Computed values

When a free-standing (111) film of 5 cation layers cut from monoclinic (P21/c) ZrO2 (with 3 NH3 taken up on each face per 49 Å² cell) is calculated with r2SCAN+rVV10 (remark: the same calculation in HSE06 missed its lab check; sensitive to the arrangement of H; the k-mesh can miss a band edge), the average bulk-referenced IP of the two surfaces is 4.53 eV. We ran one-shot HSE06 on r2SCAN+rVV10 orbitals and geometries on a free-standing (110) film of 8 cation layers cut from monoclinic (P21/c) HfO2 (with 2 × (O replaced by 2 F) on each face per 38 Å² cell) (remark: this method missed its lab check; the k-mesh can miss a band edge) and found that its average bulk-referenced IP of the two surfaces is 10.57 eV.